DFT results

Compound  Case  Method  Mo-O distance in the transition state (breaking bond) [Å]  Magnitude of the transition state's imaginary frequency (rigid slab) [cm-1]  Net Bader charge on the adsorbate in the transition state [e]  Zero-point correction to the forward barrier [eV]
reaction MoO(acac)2* → Mo(acac)2* + O* on Mo(111)  acac: acetylacetonate  rev-vdW-DF2  2.71  167  -3.11  -0.04